Calculated properties

## LaMgIn2 intermetallic in No. 123
r2SCAN results
enthalpy of formation: -0.50 eV atom⁻¹

## Rh3CuGa2 intermetallic in No. 164
r2SCAN results
g(EF): 0.44 per eV per atom

## TlCuCl2F in No. 140
r2SCAN results
energy offset ΔE to the next same-spin valence band: 0.46 eV

## Lu2Ti2O5Se2 in I4/mmm
r2SCAN results
r2SCAN-calculated gap in the absence of spin-orbit effects: 0.49 eV

## Mg2CuAu8 intermetallic in No. 71
r2SCAN results
atomic volume: 17.4 Å^3/atom

## Sc4C2AsS in No. 187
r2SCAN results
enthalpy of formation: -1.26 eV atom⁻¹

## AgGaO(SO4) in C2/c
r2SCAN+SOC results
energy separation of the spin-split valence bands: 0.00 meV
spin-splitting parameter α of the valence band: 0.00 eV Å
conduction-electron spin splitting: 0.00 meV
spin-splitting coefficient αCB: 0.00 eV Å

## cesium copper ruthenium chloride (Cs2CuRuCl6) in No. 164
r2SCAN+rVV10 results
electron occupation of the 5p subshell per cesium atom: 6.0
band center ε_5p − EF of occupied Cs states: -7.98 eV
electron occupation of the 3d subshell per copper atom: 9.7
band center ε_3d − EF of occupied Cu states: -1.14 eV
electron occupation of the 4d subshell per ruthenium atom: 6.7
band center ε_4d − EF of occupied Ru states: -2.54 eV